GaBr2I [P63/mmc]
functional: PBEsol
remark: doubtful: it relaxed to a cell whose proportions differ from the given one's by over 8%
average volume per atom: 38 Å3/atom